Compound	Space group	Case	Functional	Result
monoclinic Na3Cr3GeO8	#10	ε_[010] = -1%, uniaxial	PBEsol	longest distance from Cr to its first shell of neighbours 2.007 Å; mean transverse strain 0.220 %
orthorhombic cobaltous chromate	#62	-	PBEsol	longest distance from Cr to its first shell of neighbours 1.730 Å